Computed values

PBEsol gives the Si atom adsorbed on the Si-terminated C49-TiSi2(110) surface (most stable rearrangement of the surface atoms found with 1×1 periodicity) (remark: not checked against measurements; its lowest form is Si vacancy plus 2 × Si adatom; may depend on the cell's size; may include the magnetism of the slab's underside; this form of the face wouldn't be stable in equilibrium) an effective formation energy (stoichiometric bulk reference, 300 °C) of -0.08 eV.